Calculated properties

ωB97M-V//ωB97X-D3(BJ) run on the gas-phase dissociation Rh(C5Me5)(C2H4) → Rh(C2H4) + C5Me5 (remark: not checked against measurements) finished: BDE at 0 K = 3.14 eV
LAK on r2SCAN geometries run on a-InGaZnO4 at a low density of 5.53 g/cm³, O atom (bonded to 1 In, 1 Ga and 1 Zn; 3.97 Å from the defect) at an O vacancy holding two H (charge 0; as two H on metals; the missing O was bonded to 2 In and 1 Zn; nearest metals In at 2.0 Å, Zn at 2.1 Å, In at 2.1 Å, Zn at 3.6 Å and Zn at 3.6 Å) (remark: such values missed their lab check; a learned potential made the glass) finished: ¹⁷O quadrupolar coupling constant C_Q = 4.88 MHz
r2SCAN+rVV10//rev-vdW-DF2 run on CH3 on Al/Sc-terminated Al3Sc(111) (remark: the same calculation in rev-vdW-DF2 missed its lab check) finished: adsorbate binding energy (negative = attractive) = -2.07 eV, formation energy ΔEf with respect to gaseous CH4 and H2 = 0.28 eV
optB88-vdW//rev-vdW-DF2 run on reaction PtCl2(CO)2(g) + 3 SiH2Cl2(g) → PtSi(s) + 2 SiCl4(g) + 2 CO(g) + 3 H2(g), per PtCl2(CO)2 consumed (remark: this method missed its lab check, putting depositions too far uphill) finished: reaction energy without zero-point or thermal corrections = -1.77 eV, free energy of reaction, ΔGr, at 200 °C and a partial pressure of 1 bar for each gas = -3.38 eV, free energy of reaction, ΔGr, at 300 °C and a partial pressure of 1 bar for each gas = -3.67 eV, free energy of reaction, ΔGr, at 400 °C and a partial pressure of 1 bar for each gas = -3.96 eV
DFT-r2SCAN run on amorphous phase of In-Ga-Zn-O with 1:3:6 cation stoichiometry, Zn atom (bonded to 4 O; to 3 O without the defect; 3.88 Å from the defect) at an O vacancy holding one H (charge -1; as H on metal; the missing O was bonded to 1 Ga and 2 Zn; nearest metals Ga at 1.5 Å, Zn at 1.7 Å, Zn at 1.8 Å, Zn at 2.7 Å and Ga at 3.3 Å) (remark: not checked against measurements; a learned potential made the glass; metals trap two of the electrons, and in HSE06 such forms are almost never as stable as charge +1; without the cell's charged background, about 0.2 eV higher per unit of positive charge; with the core hole its sign may differ) finished: initial-state Zn 1s core-level binding energy shift relative to the Zn average in the defect-free film = -0.27 eV, Zn 1s binding energy shift without final-state effects, relative to the same atom in the absence of the defect = -0.71 eV
r2SCAN+rVV10 run on densified glassy SiO2, one N2 molecule, at the minimum-energy site of one simulation cell, centre 2.97 Å from the closest atom of the guest-free glass, closest contact N···O = 2.97 Å (remark: not checked against measurements; the glass is a bond-switching model) finished: binding energy of the dissolved species in the host (free gas as zero, negative if bound) = -0.30 eV, zero-point vibrational energy (ZPVE) correction to the solution energy = 0.04 eV
DFT-PBEsol run on Ti_6 adsorbed on O-for-N substituted TiN(111) (the next N layer fully replaced by O), prior to any reaction with the substrate (remark: the same calculation in r2SCAN+rVV10 missed its lab check; its magnetic state differs between methods; an idealized termination) finished: energy of the heaped or upright form less the flat-lying form = 0.53 eV
rev-vdW-DF2 run on Ag grown pseudomorphically on the clean TiN(100) surface (remark: the same calculation in r2SCAN+rVV10 missed its lab check on wetting) finished: ΔE per atom for adding monolayer 1 from unstrained bulk metal (< 0 for wetting) = 0.55 eV, ΔEf (ML 2) per atom vs. unstrained bulk metal = -0.03 eV, ΔEf (ML 3) per atom vs. unstrained bulk metal = -0.07 eV, surface energy change Δγ at 1 ML, with the film metal referenced to its bulk = 0.99 J/m^2, mean adatom binding energy in the first ML, gas-phase atom reference (positive = bound) = 2.22 eV
optB88-vdW//rev-vdW-DF2 run on dissociation of adsorbed CH3NCH2 into CH3NCH* and H* on Si-terminated NiSi2(111) (remark: the same calculation in rev-vdW-DF2 missed its lab check) finished: forward barrier Ea,fwd, referenced to the adsorbed reactant = 0.86 eV, ETS relative to the gas-phase reactant = -0.55 eV
ωB97X-D3(BJ) run on the gas-phase reaction MoCl5 + Si(CH3)(OSiH3)3 → Mo(CH3)Cl4 + SiCl(OSiH3)3, second reactant: a molecular model of a methyl; surface modeled: a low-k organosilicate finished: Mo-C bond length in the first product (bond formed by the reaction) = 2.09 Å, Mayer bond index for the Mo-C bond formed in the first product = 1.12, Hirshfeld charge q(Mo) in the first product = 0.66 e, length of the newly formed Si–Cl bond in the second product = 2.06 Å, Mayer bond index for the Si-Cl bond formed in the second product = 1.12, partial atomic charge (Hirshfeld) of the reaction-center Si in product 2 = 0.57 e
LAK on r2SCAN geometries run on β-Ga2O3 (C2/m) with 4.17% Zr occupancy of the Ga sublattice (N_Zr = 1.6×10²¹ cm⁻³), ordered neutral dopants, site CN = 6 (O neighbors), undoped-host lattice (r2SCAN), site sym. m, w/o SOC (remark: the same calculation in HSE06 missed its lab check) finished: computed energy gap change due to doping, between the band edges of host character = 0.141 eV
r2SCAN + dilute-defect thermodynamics run on NiSi (Pnma), Ni vacancy (remark: not checked against measurements) finished: low-T effective defect formation energy, E_f^eff, for the on-stoichiometry crystal = 1.38 eV
DFT-PBEsol run on interstitial N at the coincidence interface of NiAl(110) with bcc Ta(110), 1 solute per 0.70 nm², 2:3 surface unit cell match, twist angle 0°, Ta strain 0.1% and 0.1% (remark: not checked against measurements; an idealized interface, with no sites tried inside the Ta) finished: segregation energy of the most favorable segregation site, with respect to an interstitial site in bulk NiAl (negative for binding) = -3.99 eV
ωB97M-V//ωB97X-D3(BJ) run on gaseous W(CO)5(CNMe), name: pentacarbonyl(methyl isocyanide)tungsten finished: W 5d character of the orbital vacated on vertical ionization = 62 %, O 2p character of the orbital vacated on vertical ionization = 18 %, C 2p character of the orbital vacated on vertical ionization = 14 %, N 2p character of the orbital vacated on vertical ionization = 5 %, RMS radius of the orbital vacated by vertical ionization = 2.0 Å
a collision-limit estimate on r2SCAN-D4//PBE0-D3(BJ) run on gas-phase reaction Mo(OH)4 → Mo(OH)3 + OH (remark: not checked against measurements) finished: log10 of the upper limit to the high-pressure-limit rate constant (s⁻¹) at 200 °C = -22.0, log10 of the upper limit to the high-pressure-limit rate constant (s⁻¹) at 300 °C = -15.1, log10 of the upper limit to the high-pressure-limit rate constant (s⁻¹) at 400 °C = -10.2
harmonic transition-state theory on r2SCAN+rVV10//rev-vdW-DF2 run on conversion of adsorbed MoH2 and adsorbed hydrogen into adsorbed MoH and adsorbed H2 on Mo(111) (remark: the same calculation in rev-vdW-DF2 missed its lab check on barriers) finished: log10 of the forward rate constant in s⁻¹ at 200 °C, per site at unit coverages = 0.6, log10 of the forward rate constant in s⁻¹ at 300 °C, per site at unit coverages = 3.0, log10 of the forward rate constant in s⁻¹ at 400 °C, per site at unit coverages = 4.7